{"formula": "an O vacancy near the interface of amorphous La2O3 on amorphous SiO2", "case": "4.9 Å into the amorphous La2O3 from interface 1, at a site bonded to 4 La", "xc": "r2SCAN meta-GGA", "remark": "one site in one model; the glass itself may hold the carrier; includes a wider rearrangement of the stack; not converged with the cell's size; a lower structure may be missing; the same calculation in HSE06 missed its lab check", "trap energy ET − EV for the +2/+1 transition, with respect to the a-La2O3 valence band [eV]": 2.97}